Computed values

| compound | space group | system | functional | remark | result |
|---|---|---|---|---|---|
| zinc-blende SiC | - | cobalt substitutional on silicon (Co_Si), 3C polytype, charge -1, spin 2, about D2d symmetry, nucleus: Co with 4 C at 1.99 Å, part of the defect and with the most spin | PBEsol on HSE06 geometries | not a gapped ground state in this method | spin density integrated over the atom's Voronoi cell 2.282 electrons |
| monoclinic InGaZnO4 | P2/m, no. 10 | magnesium substitutional on zinc neighboring a tungsten substitutional on indium (Mg_Zn–W_In), Ga and Zn ordered in rows, charge +1, spin 1, on the In site with 6 O at a mean 2.19 Å, about C1 symmetry, nucleus: W with 6 O at 2.02 to 2.12 Å, part of the defect and with the most spin | DD-PBE0 on HSE06 geometries | sensitive to the k-mesh | spin density integrated over the atom's Voronoi cell 1.534 electrons |
| amorphous indium-zinc oxide (2:1 In:Zn) | - | O atom (bonded to 4 In at 2.11 to 2.26 Å), quenched sample no. 5, free of defects | LAK on r2SCAN geometries | such values missed their lab check; a learned potential made the glass | ¹⁷O quadrupolar coupling constant C_Q 1.33 MHz |
| MgO | Fm-3m | N on O's site, net spin 1 μB at charge +2 and 2 μB at charge +1 | DD-r2SCAN | one charge is never the lowest (negative U); one vibration describes it poorly; such barriers missed their lab check, and real ones can be far lower | Eb,p (classical, CC diagram, q = +1 before capture) 0.37 eV |
| product complex of the gas-phase ligand exchange MoH2Cp2 + TiCl4 → MoHCp2Cl + TiHCl3 | - | total electron spin 0 | ωB97X-D3(BJ) | - | distance between the Ti and H atoms that become bonded in the reaction 1.64 Å; Ti–H Mayer BO (bond made in the reaction) 0.92 |
| a-InGaZnO (In:Ga:Zn = 3:2:1) | - | O atom (neighbours Ga at 1.86 Å (which has 4 O), In at 2.16 Å (5 O), In at 2.46 Å (6 O); 2.06 Å from the defect) at an O vacancy (charge +2; the missing O was bonded to 2 In and 1 Ga; nearest metals Ga at 2.1 Å, In at 2.4 Å, In at 2.4 Å, In at 3.5 Å and Ga at 3.7 Å), broadening width 1 eV, energies corrected to reproduce the experimental peak in ZnO | r2SCAN with half a core hole | such values missed their lab check; a learned potential made the glass | O K-edge XANES onset energy at σ = 0.25 Mb 531.03 eV; E_centroid (O K-edge XAS, 528–548 eV) 538.32 eV; position of the only O K-edge absorption peak 533.5 eV |
| CH3 on NiAl(110), Al/Ni-terminated, precovered with EtCp at 3.0 nm⁻² | - | simulation cell of 1.64 nm² in the surface plane | rev-vdW-DF2 | this method missed its lab check on clean surfaces; the clean surface's cell may differ in width | change in adsorption energy relative to the clean surface (positive = weaker binding) 0.13 eV |
| ordered Hf0.5Zr0.5O2 | Cmmm, no. 65 | selenium substitutional on oxygen (Se_O), site 4j, neighbors 2 × Hf + 1 × Zr, mean distance 2.10 Å | r2SCAN with HSE06 band edges | an unsure finite-size correction | ZPL energy for electron capture by the +6 charge state 3.52 eV; lattice relaxation energy for electron capture by the +6 charge state 2.30 eV; average vibrational quantum for electron capture by a centre of charge +6 45 meV; lower-bound Huang-Rhys factor for capture of an electron by the defect with charge +6 51.1; classical energy barrier to non-radiative electron capture by the defect in charge state +6 0.16 eV; PL band width W(300 K) for electron capture by the +6 state 0.90 eV |